Task: estimate the r2SCAN result for orthorhombic intermetallic Ta6MoRh (space group Cmmm) (on the lattice of V6MoRh).
Answer: EPC constant λ 0.245 and electronic mean free path at room temperature 16.29 nm

Q: What does r2SCAN give for orthorhombic intermetallic AgCuAl2 (space group Cmme)?
A: The EPC constant λ is 0.348 and the electronic mean free path at room temperature is 12.21 nm.

Task: estimate the r2SCAN result for orthorhombic intermetallic W3Cu (space group Immm).
Answer: EPC constant λ 0.622 and electronic mean free path at room temperature 4.380 nm

Task: estimate the PBEsol result for Nb2HfC3 (space group Immm) (on the lattice of Nb2TiC3).
Answer: EPC constant λ 0.517 and electronic mean free path at room temperature 7.158 nm